r2SCAN + T-matrix and Boltzmann transport gives a Hf substitutional on In (HfIn) in InN (charge state +1, free-carrier scattering neglected, defect concentration 1 × 10²⁰ cm⁻³, directionally averaged) (remark: this method missed its lab check on dopants that give free carriers; the defect's scattering is probably a little low) a lattice thermal conductivity suppression (1 − κL/κL,0) at room temperature of 21 % and an additional thermal resistivity at room temperature of 2.2 m K/kW. PBEsol (partly with r2SCAN force constants) + T-matrix and Boltzmann transport predicts that a B substitutional on In (BIn) in ZnInGaO4 (space group R3m) (charge state +3, 1 unpaired e⁻, B relaxed off-site, ordered model, free-carrier scattering excluded, Nd = 1×10²⁰ cm⁻³, averaged over directions) (remark: the same calculation in r2SCAN missed its lab check on dopants that give free carriers; the defect's scattering is probably a little low; leaves out scattering by the defect's spin or reorientation; the real, disordered material conducts heat much less well; probably a little high, from the phonon mesh) has a lattice thermal conductivity suppression (1 − κL/κL,0) at room temperature of 38 % and an additional thermal resistivity at room temperature of 27 m K/kW. PBEsol (partly with r2SCAN force constants) + T-matrix and Boltzmann transport predicts that W on Ga's site in α-Ga2O3 (space group R-3c) (charge +3, no free-carrier scattering, 1e20 defects/cm³, averaged over directions) (remark: the same calculation in r2SCAN missed its lab check on dopants that give free carriers; the defect's scattering is probably a little low) has a lattice thermal conductivity suppression (1 − κL/κL,0) at room temperature of 25 % and an additional thermal resistivity at room temperature of 22 m K/kW. r2SCAN + T-matrix and Boltzmann transport predicts that a F interstitial defect (F_i) in α-Al2O3 (charge state +1, free-carrier scattering neglected, defect concentration 1 × 10²⁰ cm⁻³, directionally averaged) (remark: this method missed its lab check on dopants that give free carriers; the defect's scattering is probably a little low; may not be converged in the phonon mesh) has a lattice thermal conductivity suppression (1 − κL/κL,0) at room temperature of 25 % and an additional thermal resistivity at room temperature of 8.4 m K/kW. HSE06 (partly with r2SCAN force constants) + T-matrix and Boltzmann transport predicts that a Bi substitutional on Ga (BiGa) in GaN (charge state +2, free-carrier scattering neglected, defect concentration 1 × 10²⁰ cm⁻³, directionally averaged) (remark: the same calculation in r2SCAN missed its lab check on dopants that give free carriers; the defect's scattering is probably a little low; from a small supercell, whose images affect the defect strongly) has a lattice thermal conductivity suppression (1 − κL/κL,0) at room temperature of 61 % and an additional thermal resistivity at room temperature of 6.6 m K/kW. PBEsol (partly with r2SCAN force constants) + T-matrix and Boltzmann transport predicts that a Ni interstitial defect (Ni_i) in 4H-SiC (4H polytype, charge +1, 1 unpaired electron(s), no free-carrier scattering, 1×10²⁰ defects/cm³, direction-averaged) (remark: the same calculation in r2SCAN missed its lab check on dopants that give free carriers; the defect's scattering is probably a little low; leaves out scattering by the defect's spin or reorientation; rough, as its electronic state depends on the k-points; sensitive to a small gap between the defect's levels) has a lattice thermal conductivity suppression (1 − κL/κL,0) at room temperature of 60 % and an additional thermal resistivity at room temperature of 3.6 m K/kW. PBEsol (partly with r2SCAN force constants) + T-matrix and Boltzmann transport predicts that a vanadium substitutional on Si in β-Si3N4 (charge state +1, free-carrier scattering neglected, defect concentration 1 × 10²⁰ cm⁻³, directionally averaged) (remark: the same calculation in r2SCAN missed its lab check on dopants that give free carriers; the defect's scattering is probably a little low; this method makes the pure crystal's conductivity far too high; a defect's relative effect may be much too large) has a lattice thermal conductivity suppression (1 − κL/κL,0) at room temperature of 39 %. HSE06 (partly with r2SCAN force constants) + T-matrix and Boltzmann transport predicts that a P substitutional on O (PO) in m-HfO2 (threefold-coordinated O site, -1 charge state, off-center P, free-carrier scattering neglected, defect concentration 1×10²⁰ cm⁻³, directionally averaged) (remark: the same calculation in r2SCAN missed its lab check on dopants that give free carriers; the defect's scattering is probably a little low; the host's anharmonic force constants fit less well than usual) has a lattice thermal conductivity suppression (1 − κL/κL,0) at room temperature of 23 % and an additional thermal resistivity at room temperature of 23 m K/kW.